Simulation summary

We ran transition-state theory on r2SCAN+rVV10 on bis(ethylcyclopentadienyl)ruthenium adsorbed on a full inhibitor layer of 1,3-dimethylimidazol-2-ylidene (bound by IMe + H* → C5H9N2*; 0.7 per nm²) on methylated amorphous SiO₂ as a model for SiOCH, with 2.8 Si–CH₃ nm⁻² and 1.4 OH nm⁻² (1.45 nm² supercell, gas pressure 10 Pa) (remark: not checked against measurements; one patch of a glass that a learned potential made; the slab may have a lower form; with estimated vibrations) and found that its log10(θ) at adsorption-desorption equilibrium for the intact molecule, 250 °C, reactions ignored is -6.5.
When the reaction Mo(CO)6 → Mo(CO)5* + CO at a full inhibitor layer of trichloro(propyl)silane (bound by Si(nPr)Cl3 + H* → SiC3H7Cl2* + HCl; 2.7 per nm²), less one molecule per cell, on amorphous Al₂O₃ film surface with an areal OH density of 7.2/nm² (in-plane cell area 1.11 nm²) is calculated with HSE06-D3(BJ)//r2SCAN+rVV10 (remark: not checked against measurements; one patch of a glass that a learned potential made; the separated products may be too high; the slab has a lower form), the reaction energy from the separated reactants to the separated products is 0.31 eV.
We ran optB88-vdW//rev-vdW-DF2 on the reaction Ru(tmm)(CO)3* → Ru(CH2C(CH)CH2)(CO)3* + H* on Al-terminated RuAl(100) (tmm: trimethylenemethane) (remark: this method puts whole depositions too far uphill) and found that its ΔE of reaction with adsorbates at infinite separation is -1.30 eV.
We ran DD-PBE0 on N on O's site in amorphous InGaZnO4 of low density (4.75 g/cm³) (at an O site originally bonded to Ga at 1.82 Å, In at 2.15 Å, In at 2.16 Å, Fermi level at the conduction band minimum, against ½N2 and ½O2) (remark: a learned potential made the glass; not checked against measurements, and a related check on crystals missed; one site in one model) and found that its ΔEf (charge +1) is 7.16 eV and its ΔEf (charge -1) is 3.27 eV.
When gaseous B(NMe3) (name: (trimethylamine)boron) is calculated with PBE0-D3(BJ)//ωB97X-D3(BJ) (remark: not checked against measurements), the vertical ionization potential is 5.54 eV and the adiabatic IE is 5.34 eV.
When the reaction N-H* + HfCl4 → N-HfCl3* + HCl at a full inhibitor layer of butylamine (bound by BuNH2 → C4H11N*; 1.7 per nm²) on amorphous Si3N4 with 4.3 NH2 and 4.3 NH per nm² (1.16 nm² cell, gas at 10 Pa) is calculated with transition-state theory on rev-vdW-DF2//r2SCAN+rVV10 (remark: not checked against measurements; its edge-sharing tetrahedra may be unusually reactive; no saddle was found; one patch of a glass that a learned potential made; the products lie above the transition state; the slab has a lower form; with estimated vibrations), the log10 of the reactive sticking probability at 250 °C is 0.0.
We ran RPBE ΔSCF on r2SCAN+rVV10 geometries on a surface Al atom (bonded to 6 Al, and to Cl and Zr of the adsorbate; 0.3 Å above the adsorbate-free surface's top heavy atom; one of 2 alike) beside intact adsorbed ZrCl4 on bare Al(111) (coverage 0.91 per nm²) (remark: its lab check passed, but had no case like this) and found that its Fermi-referenced Al 2p3/2 XPS binding energy calibrated to a single measured peak is 73.13 eV and its Al 2p3/2 CLS relative to the substrate component is 0.49 eV.
When Mg replacing Ga paired with a vacant Ga site in monoclinic Ga₂O₃ (lowest-energy state along the hop path) is calculated with HSE (remark: the pair may not be bound; a rival form or path lies close; not checked against measurements), the V_rel (q = -4, EF = VBM) is 8.3 Å3 and the relaxation volume ΔV_rel of the -4 charge state, Fermi energy at the conduction band edge is -21.3 Å3.
When C in an interstitial position in monoclinic ZrO₂ (charge +2, atom: O with 1 C at 1.31 Å and 3 Zr at 2.27 to 2.50 Å, 1.3 Å from the defect) is calculated with PBEsol ΔSCF on r2SCAN geometries (remark: such values missed their lab check), the O 1s BE shift referenced to the same crystallographic site in the pristine host is 3.32 eV and the O 1s BE shift referenced to the mean over O sites in the pristine host is 3.10 eV.
We ran LC-ωPBE-D3(BJ)/SMD//B3LYP-D4 with no outer waters on the aqueous conversion of [Cd(C3H4N2)(H2O)5]²⁺ (octahedral, singlet, ligand bound by 1 ring N, protonated at ring N) to [Cd(C3H4N2)(H2O)4]²⁺ (trigonal bipyramidal, singlet, ligand bound by 1 ring N, protonated at ring N) (balanced by liquid water; ligand, in any protonation state: imidazole) (remark: not checked against measurements) and found that its standard ΔG at 25 °C is 7.6 kJ mol⁻¹.
We ran transition-state theory on rev-vdW-DF2//r2SCAN+rVV10 on the reaction Hf(NMe2)4 → C8H23HfN4* + H* (by C-H scission; Hf(NMe2)4 = tetrakis(dimethylamido)hafnium) at a full inhibitor layer of bis(dimethylamino)dimethylsilane (bound by SiMe2(NMe2)2 → SiC4H12N* + C2H6N*; 1.3 per nm²) on clean (001) surface of C54-TiSi₂ (1.57 nm² supercell, gas pressure 10 Pa) (remark: not checked against measurements; a product has no bond to the surface, and might desorb; the slab has a lower form; with estimated vibrations) and found that its decadic logarithm of the reverse reaction rate constant, k in s⁻¹, at 250 °C is 10.5.
We ran PBE0-D3(BJ)/SMD//B3LYP-D4 on the aqueous cleavage of the Si-O bond of SiF3-OSiF3 (a cluster model of SiO2) by HF (3 further explicit waters, etchant at 1 mol/L, an alternative to the lowest path found, associative path) (remark: this method missed its lab check; rough, as a constrained structure stands in for a saddle) and found that its effective activation Gibbs energy at 25 °C (maximum rise above the lowest preceding minimum, reactants included) is 33.8 kJ mol⁻¹.